Computed values

When oxygen vacancy near the a-HfO2/a-InGa3Zn2O8 interface (4.0 Å into the amorphous InGa3Zn2O8 from interface 2, at a site bonded to 1 Ga + 3 In) is calculated with HSE (remark: one site in one model; shallow levels aren't counted; includes a wider rearrangement of the stack; a lower structure may be missing), the stable charge with the Fermi level at the VBM of amorphous InGa3Zn2O8 is 2 e and the stable charge with the Fermi level at the CBM of amorphous InGa3Zn2O8 is 0.00 e. We ran TASK on V_O with 2 added H near the a-Al2O3/a-InGa3Zn2O8 interface (5.2 Å into the amorphous Al2O3 from interface 1) (remark: one site in one model; shallow levels aren't counted; the passivant doesn't stay bonded at the defect) and found that its stable charge with the Fermi level at the VBM of amorphous InGa3Zn2O8 is 4 e and its stable charge with the Fermi level at the CBM of amorphous InGa3Zn2O8 is 2 e.